With ωB97M-V/SMD//B3LYP-D4, we obtain for the first activated complex in the rupture of the Si–O linkage of Si(OSiH₃)(OH)F-OSiH₃ (cluster representing SiO₂) by H2O with the participation of NH₃ in the aqueous phase (3 further explicit waters, etchant at 1 mol/L, associative path; at this point: Si-O forms and H transfer) a WBI of the Si–O bond to the leaving group of 0.71, an intrinsic atomic orbital partial charge on the central silicon atom of 1.94 e, an intrinsic atomic orbital (IAO) charge of the departing oxygen of -1.02 e and a WBI of the forming Si–O bond of 0.20.
Calculations on the band of the symmetric Ge-H stretch of GeH3 bonded to Ge (one mode per cell) at the reacting site after the step Ge2H6(g) → Ge2H5* + H* (at two bonded surface atoms (bare Si and bare Si)) on otherwise H-terminated Si(110) (simulation cell of 1.3 nm²) with rev-vdW-DF2 (remark: the product may have lower forms) yield a harmonic vibrational frequency of 2048 cm⁻¹.
Calculations on a C atom (bonded to 3 H and C, and to Ti of the surface; one of 2 alike) of intact adsorbed Ti(OiPr)4 on TiSi₂(001) (Strukturbericht C54, clean surface) (areal coverage of 0.64 per square nanometer) with RPBE ΔSCF on r2SCAN+rVV10 geometries (remark: not checked against measurements; the thin slab distorts; the surface is metastable, as it has a lower form) yield a core-level C 1s binding-energy shift (relative to C bonded to 3 H and C in gaseous Ti(OiPr)4, after adding the adsorbate-free surface's work function) of -1.40 eV.
Calculations on Cu substituting for Ni at the coincidence interface of Pnma NiSi(010) with Ta-terminated WC-type TaN(0001) (one solute atom per 1.42 nm², matched at 5:19 surface cells, rotated by 7.4°, TaN strained by 3.5% and -3%) with PBEsol (remark: the same calculation in r2SCAN missed its lab check; an idealized interface, with no sites tried inside the TaN; the conductor would break within itself first) yield a change in Griffith work of interfacial separation per solute atom (Rice-Wang, negative if embrittling), solute on the NiSi fracture surface of -0.26 eV.
With HSE06 ΔSCF, we obtain for a Si atom (bonded to 3 O at 1.60 to 1.63 Å and 1 Si at 2.38 Å; 1.4 Å from the defect's centre; 4.9 Å into the amorphous SiO2 from the interface) at an O vacancy (charge 0; 5.7 Å into the amorphous SiO2 from the interface) in a stack of layer of (100)-oriented o-Hf₀.₅Zr₀.₅O₂ with an amorphous SiO₂ underlayer (remark: atoms' shifts narrowly missed their lab check; one small model of the interface; the alloy is an ordered stand-in; the frozen core made Si's shifts 12% too large in test molecules) a Si 2p BE shift (reference: mean peak position inside the amorphous SiO₂, defect absent) of -0.98 eV.
With HSE06, we obtain for Si_Al-Ge_Al in wurtzite aluminium nitride (charge -1, spin 1/2, about Cs symmetry, nucleus: N with 3 Al at 1.83 to 1.87 Å and 1 Ge at 2.03 Å, 2.03 Å from the atom with the most spin, mean of 2 alike) (remark: this charge is never the stable one) a ¹⁴N principal hyperfine coupling constant (smallest in magnitude) of 3.48 MHz, an intermediate-magnitude principal value of the ¹⁴N hyperfine tensor of 3.63 MHz, a largest-magnitude principal component of the nitrogen-14 hyperfine interaction of 9.77 MHz and a core contribution to A_iso(¹⁴N) of -1.47 MHz.
Calculations on the etch step *OH + *OH → *O + H2O(g) (H2O forming from OH and a neighbouring OH; once the site has reacted with 2 HF) on bare monoclinic ZrO₂(001) slab (in-plane cell area of 1.07 nm²) with rev-vdW-DF2//r2SCAN+rVV10 (remark: not checked against measurements; the initial surface may have a lower form; the surface is metastable, as it has a lower form) yield a ΔE‡ of 0.94 eV and a reverse barrier height measured from the adsorbed product state of 0.06 eV.
With r²SCAN, we obtain for the 24 Ga atoms in amorphous gallium-zinc oxide (1:2 Ga:Zn) (pristine structure from quench run 3) (remark: such values missed their lab check; a learned potential made the glass) an overall mean magnitude of the ⁷¹Ga NMR quadrupolar coupling C_Q of 14.0 MHz and a mean gallium-71 quadrupolar coupling magnitude C_Q for the 23 atoms with 4 oxygen nearest neighbours of 14.3 MHz.
Calculations on a Zn atom (with a share of the trapped electrons; neighbours O at 1.94, 2.04 and 2.08 Å; nearest metal Zn at 2.40 Å; 4.01 Å from the defect) at interstitial H (charge -1; as a hydroxyl; nearest metals Zn at 2.3 Å, Zn at 2.3 Å, Ga at 2.4 Å, Zn at 2.4 Å and Zn at 2.6 Å) in amorphous Ga-Zn oxide (Ga:Zn = 1:5) with HSE06 on r2SCAN geometries (remark: such values missed their lab check; a learned potential made the glass; it may ionize in a larger cell; metals trap two of the electrons, and in HSE06 such forms are almost never as stable as charge +1) yield a ⁶⁷Zn NMR quadrupolar coupling parameter C_Q of -17.6 MHz and an EFG asymmetry parameter η of 0.45.
With TASK on r2SCAN geometries, we obtain for GaN:Sb (P63mc, [Sb] = 1.2×10²¹ cm⁻³, 2.78% of N sites) (periodic neutral impurities, r2SCAN lattice of the undoped host, spin-orbit coupling neglected) (remark: not checked against measurements) a theoretical mean position of the Sb p gap level above E_VBM of 0.88 eV, a theoretical Sb p in-gap band minimum above the valence-band edge of 0.43 eV, a theoretical top of the antimony p in-gap level with respect to the valence-band top of 1.36 eV, a fractional occupation of the Sb p impurity level within the gap of 100 % and a projected weight on Sb of the Sb p-orbital gap state of 37 %.
Calculations on an ordered alloy with Sb on 1 of 16 W sites in W (Im-3m) (neutral W15Sb cell of symmetry Pm-3m, in tension along [100], other stresses relaxed) with r²SCAN yield a transverse strain ε⊥ orthogonal to [010] and the load under an applied tensile strain of 15% of -4.8 % and a transverse strain ε⊥ orthogonal to [010] and the load under an applied tensile strain of 17.5% of -5.7 %.
With harmonic transition-state theory on RPBE//rev-vdW-DF2, we obtain for HCOOH* → COOH* + H* on Mo(110) precovered with 5.3 I/nm² (A = 1.12 nm²) (remark: the barrier may be too high, as the path starts above the reactants' lowest state; the layer rearranges into a higher form than its reference, and a lower one may exist; the reactant is unbound in this method, so this means little) a log10 of the forward rate coefficient in s⁻¹ at 200 °C of 12.0, a log10 of the forward rate coefficient in s⁻¹ at 300 °C of 12.3 and a log10 of the forward rate coefficient in s⁻¹ at 400 °C of 12.5.